Simulation summary

Within DFT-r2SCAN, the Pd-Cu-Zn compound Pd2CuZn3 (P4/mmm) (remark: metallic, and in good metals electrons carry most of the heat) is found to have an electronic thermal conductivity by Wiedemann Franz at 300 K of 120 W/(m K), a bulk over shear modulus of 3.19, a longitudinal sound speed of 4.70 km/s, a transverse sound speed of 2.21 km/s, a mean sound speed of 2.49 km/s, a Debye temperature of 311 K and a minimum lattice thermal conductivity of 0.90 W/(m K). Within DFT-r2SCAN, TbIr3B2 (terbium iridium boride) (P6/mmm) (remark: metallic, and in good metals electrons carry most of the heat) is found to have an electronic thermal conductivity by Wiedemann Franz at 300 K of 15 W/(m K), a bulk over shear modulus of 1.97, a longitudinal sound speed of 5.33 km/s, a transverse sound speed of 2.93 km/s, a mean sound speed of 3.27 km/s, a Debye temperature of 410 K and a minimum lattice thermal conductivity of 1.1 W/(m K). Within DFT-r2SCAN, the Zr-Ir-Ga compound Zr3IrGa5 (P-62m) (remark: metallic, and in good metals electrons carry most of the heat) is found to have an electronic thermal conductivity by Wiedemann Franz at 300 K of 14 W/(m K), a bulk over shear modulus of 1.74, a longitudinal sound speed of 5.30 km/s, a transverse sound speed of 3.03 km/s, a mean sound speed of 3.36 km/s, a Debye temperature of 387 K and a minimum lattice thermal conductivity of 0.94 W/(m K). Within DFT-r2SCAN, the Y-Cu-Zn compound YCu3Zn2 (Cmmm) (remark: metallic, and in good metals electrons carry most of the heat) is found to have an electronic thermal conductivity by Wiedemann Franz at 300 K of 51 W/(m K), a bulk over shear modulus of 2.29, a longitudinal sound speed of 4.85 km/s, a transverse sound speed of 2.55 km/s, a mean sound speed of 2.85 km/s, a Debye temperature of 342 K and a minimum lattice thermal conductivity of 0.90 W/(m K). HfNiAu (I4mm) was studied in DFT-r2SCAN (remark: metallic, and in good metals electrons carry most of the heat), where its electronic thermal conductivity by Wiedemann Franz at 300 K equals 53 W/(m K), its bulk over shear modulus equals 2.72, its longitudinal sound speed equals 4.17 km/s, its transverse sound speed equals 2.07 km/s, its mean sound speed equals 2.33 km/s, its Debye temperature equals 274 K and its minimum lattice thermal conductivity equals 0.72 W/(m K). Within DFT-r2SCAN, Ho2RhSi3 (holmium rhodium silicide) (P6_3/mmc) (remark: metallic, and in good metals electrons carry most of the heat) is found to have an electronic thermal conductivity by Wiedemann Franz at 300 K of 22 W/(m K), a bulk over shear modulus of 1.48, a longitudinal sound speed of 5.36 km/s, a transverse sound speed of 3.20 km/s, a mean sound speed of 3.54 km/s, a Debye temperature of 397 K and a minimum lattice thermal conductivity of 0.93 W/(m K). Within DFT-r2SCAN, ScGe2 (I41/amd) (remark: metallic, and in good metals electrons carry most of the heat) is found to have an electronic thermal conductivity by Wiedemann Franz at 300 K of 30 W/(m K), a bulk over shear modulus of 1.43, a longitudinal sound speed of 5.40 km/s, a transverse sound speed of 3.25 km/s, a mean sound speed of 3.59 km/s, a Debye temperature of 405 K and a minimum lattice thermal conductivity of 0.95 W/(m K). the La-Rh-Sn compound LaRh2Sn2 (P4/nmm) was studied in DFT-r2SCAN (remark: metallic, and in good metals electrons carry most of the heat), where its electronic thermal conductivity by Wiedemann Franz at 300 K equals 18 W/(m K), its bulk over shear modulus equals 3.67, its longitudinal sound speed equals 4.29 km/s, its transverse sound speed equals 1.92 km/s, its mean sound speed equals 2.16 km/s, its Debye temperature equals 230 K and its minimum lattice thermal conductivity equals 0.58 W/(m K). Within DFT-r2SCAN, YZrN2 (R-3m) (remark: metallic, and in good metals electrons carry most of the heat) is found to have an electronic thermal conductivity by Wiedemann Franz at 300 K of 53 W/(m K), a bulk over shear modulus of 1.38, a longitudinal sound speed of 8.04 km/s, a transverse sound speed of 4.88 km/s, a mean sound speed of 5.39 km/s, a Debye temperature of 680 K and a minimum lattice thermal conductivity of 1.8 W/(m K). Within DFT-r2SCAN, Hf4CuSi3 (hafnium copper silicide) (Pmm2) (remark: metallic, and in good metals electrons carry most of the heat) is found to have an electronic thermal conductivity by Wiedemann Franz at 300 K of 24 W/(m K), a bulk over shear modulus of 1.66, a longitudinal sound speed of 5.18 km/s, a transverse sound speed of 2.99 km/s, a mean sound speed of 3.32 km/s, a Debye temperature of 384 K and a minimum lattice thermal conductivity of 0.94 W/(m K). Rh3Cu (I4/mmm) was studied in DFT-r2SCAN (remark: metallic, and in good metals electrons carry most of the heat), where its electronic thermal conductivity by Wiedemann Franz at 300 K equals 60 W/(m K), its bulk over shear modulus equals 2.23, its longitudinal sound speed equals 5.84 km/s, its transverse sound speed equals 3.09 km/s, its mean sound speed equals 3.46 km/s, its Debye temperature equals 435 K and its minimum lattice thermal conductivity equals 1.2 W/(m K). Within DFT-r2SCAN, δ-Ni5Ga3 (remark: metallic, and in good metals electrons carry most of the heat) is found to have an electronic thermal conductivity by Wiedemann Franz at 300 K of 53 W/(m K), a bulk over shear modulus of 2.51, a longitudinal sound speed of 5.63 km/s, a transverse sound speed of 2.87 km/s, a mean sound speed of 3.22 km/s, a Debye temperature of 425 K and a minimum lattice thermal conductivity of 1.2 W/(m K). AuGe (gold germanide) (P6_3/mmc) was studied in DFT-r2SCAN (remark: metallic, and in good metals electrons carry most of the heat), where its electronic thermal conductivity by Wiedemann Franz at 300 K (PBEsol) equals 33 W/(m K), its bulk over shear modulus equals 5.07, its longitudinal sound speed equals 3.32 km/s, its transverse sound speed equals 1.31 km/s, its mean sound speed equals 1.49 km/s, its Debye temperature equals 164 K and its minimum lattice thermal conductivity equals 0.45 W/(m K). Hf2Au (I4/mmm) was studied in DFT-r2SCAN (remark: metallic, and in good metals electrons carry most of the heat), where its electronic thermal conductivity by Wiedemann Franz at 300 K equals 34 W/(m K), its bulk over shear modulus equals 2.20, its longitudinal sound speed equals 3.91 km/s, its transverse sound speed equals 2.08 km/s, its mean sound speed equals 2.32 km/s, its Debye temperature equals 254 K and its minimum lattice thermal conductivity equals 0.60 W/(m K). Sc4Ga2CN (P-3m1) was studied in DFT-r2SCAN (remark: metallic, and in good metals electrons carry most of the heat), where its electronic thermal conductivity by Wiedemann Franz at 300 K (PBEsol) equals 7.9 W/(m K), its bulk over shear modulus equals 1.45, its longitudinal sound speed equals 6.82 km/s, its transverse sound speed equals 4.09 km/s, its mean sound speed equals 4.53 km/s, its Debye temperature equals 530 K and its minimum lattice thermal conductivity equals 1.3 W/(m K). Within DFT-r2SCAN, Y2Au2Sn (P42/mnm) (remark: metallic, and in good metals electrons carry most of the heat) is found to have an electronic thermal conductivity by Wiedemann Franz at 300 K of 17 W/(m K), a bulk over shear modulus of 2.36, a longitudinal sound speed of 3.70 km/s, a transverse sound speed of 1.93 km/s, a mean sound speed of 2.15 km/s, a Debye temperature of 224 K and a minimum lattice thermal conductivity of 0.51 W/(m K). Within DFT-r2SCAN, the Nb-Sn compound Nb5Sn (Cmmm) (remark: metallic, and in good metals electrons carry most of the heat) is found to have an electronic thermal conductivity by Wiedemann Franz at 300 K of 14 W/(m K), a bulk over shear modulus of 3.12, a longitudinal sound speed of 5.27 km/s, a transverse sound speed of 2.50 km/s, a mean sound speed of 2.81 km/s, a Debye temperature of 316 K and a minimum lattice thermal conductivity of 0.82 W/(m K). Ni5AlAs (nickel aluminum arsenide) (P4/mmm) was studied in DFT-r2SCAN (remark: metallic, and in good metals electrons carry most of the heat), where its electronic thermal conductivity by Wiedemann Franz at 300 K equals 62 W/(m K), its bulk over shear modulus equals 2.13, its longitudinal sound speed equals 6.23 km/s, its transverse sound speed equals 3.35 km/s, its mean sound speed equals 3.74 km/s, its Debye temperature equals 489 K and its minimum lattice thermal conductivity equals 1.4 W/(m K). Mg3ZnN (magnesium zinc nitride) (Pm-3m) was studied in DFT-r2SCAN (remark: metallic, and in good metals electrons carry most of the heat), where its electronic thermal conductivity by Wiedemann Franz at 300 K (PBEsol) equals 33 W/(m K), its bulk over shear modulus equals 1.42, its longitudinal sound speed equals 6.81 km/s, its transverse sound speed equals 4.10 km/s, its mean sound speed equals 4.54 km/s, its Debye temperature equals 544 K and its minimum lattice thermal conductivity equals 1.4 W/(m K). Within DFT-r2SCAN, the Mg-Pd-Au compound MgPdAu2 (P4/mmm) (remark: metallic, and in good metals electrons carry most of the heat) is found to have an electronic thermal conductivity by Wiedemann Franz at 300 K of 150 W/(m K), a bulk over shear modulus of 2.72, a longitudinal sound speed of 3.91 km/s, a transverse sound speed of 1.94 km/s, a mean sound speed of 2.18 km/s, a Debye temperature of 256 K and a minimum lattice thermal conductivity of 0.67 W/(m K). Within DFT-r2SCAN, the Ce-Cd-Tl compound CeCdTl (P6_3/mmc) (remark: metallic, and in good metals electrons carry most of the heat) is found to have an electronic thermal conductivity by Wiedemann Franz at 300 K (PBEsol) of 6.1 W/(m K), a bulk over shear modulus of 1.50, a longitudinal sound speed of 3.28 km/s, a transverse sound speed of 1.95 km/s, a mean sound speed of 2.16 km/s, a Debye temperature of 213 K and a minimum lattice thermal conductivity of 0.44 W/(m K). Within DFT-r2SCAN, Ca2ScPt7P3 (I-4m2) (remark: metallic, and in good metals electrons carry most of the heat) is found to have an electronic thermal conductivity by Wiedemann Franz at 300 K (PBEsol) of 14 W/(m K), a bulk over shear modulus of 2.70, a longitudinal sound speed of 4.51 km/s, a transverse sound speed of 2.25 km/s, a mean sound speed of 2.52 km/s, a Debye temperature of 292 K and a minimum lattice thermal conductivity of 0.76 W/(m K). CaPd2SiAs (I4mm) was studied in DFT-r2SCAN (remark: metallic, and in good metals electrons carry most of the heat), where its electronic thermal conductivity by Wiedemann Franz at 300 K equals 25 W/(m K), its bulk over shear modulus equals 2.96, its longitudinal sound speed equals 4.88 km/s, its transverse sound speed equals 2.36 km/s, its mean sound speed equals 2.65 km/s, its Debye temperature equals 301 K and its minimum lattice thermal conductivity equals 0.78 W/(m K). the Ca-Pt-Ga compound CaPt3Ga4 (P4/mmm) was studied in DFT-r2SCAN (remark: metallic, and in good metals electrons carry most of the heat), where its electronic thermal conductivity by Wiedemann Franz at 300 K equals 42 W/(m K), its bulk over shear modulus equals 6.01, its longitudinal sound speed equals 3.75 km/s, its transverse sound speed equals 1.38 km/s, its mean sound speed equals 1.57 km/s, its Debye temperature equals 177 K and its minimum lattice thermal conductivity equals 0.52 W/(m K).